crystal & symmetry & case & theory & remark & result \\
\hline
gaseous Mo(CO)2(NO) & - & name: dicarbonyl(nitrosyl)molybdenum & PBE0-D3(BJ)//ωB97X-D3(BJ) & not checked against measurements; lacks the spin-orbit correction & vertical electron affinity 1.35 eV \\
Bi5 La3 Ti1 & P6$_{3}$/mcm, No. 193 & r2SCAN structure & HSE06 + Boltzmann transport with a constant mean free path & the same calculation in r2SCAN missed its lab check; without dispersion, so weakly bound layers or chains may lie too far apart; the mean Hall coefficient's sign depends on the scattering that is assumed; so anisotropic that a polycrystal's value can lie far from the mean & ordinary weak-field Hall coefficient at 295 K (negative if electron-like) (field along a) 6.29 ×10⁻¹⁰ m³/C; ordinary weak-field Hall coefficient at 295 K (negative if electron-like) (field along c) -20.2 ×10⁻¹⁰ m³/C; ordinary weak-field Hall coefficient at 295 K (negative if electron-like) (averaged over directions) -2.54 ×10⁻¹⁰ m³/C \\
reaction AlH(Me-amd)* → Al(Me-amd)* + H* on Al-terminated θ-CuAl2(001) & - & Me-amd: N,N'-dimethylacetamidinate & harmonic transition-state theory on optB88-vdW//rev-vdW-DF2 & the same calculation in rev-vdW-DF2 missed its lab check on barriers & log10 of the forward rate constant in s⁻¹ (200 °C) 5.8; log10 of the forward rate constant in s⁻¹ (300 °C) 7.3; log10 of the forward rate constant in s⁻¹ (400 °C) 8.4; log10 of the backward rate constant in s⁻¹ (300 °C, per site at unit coverages) 9.5 \\
180° DW on (21-30) in wurtzite-type MgS & - & an IDB* with a kink every 2½ cells, whose step moves those kinks & HSE06 on r2SCAN+rVV10 geometries & not checked against measurements & wall energy 87.3 mJ/m²; barrier for the whole wall to move one step 66.6 mJ/m² \\